WMoSe₄ (C2/m), two-dimensional (2D) nanosheet, 1 ML by MACE-MPA-0+D3(BJ) (machine-learned potential) => cleavage energy 0.48 J/m2
TiAsCl (P3m1), neutral Li interstitial, under +1% of biaxial strain in the (0001) plane, 27-atom cell by PBE+D3(BJ) (remark: doubtful) => net spin moment of the cell 0.289 μB, largest spin moment on one atom 0.027 μB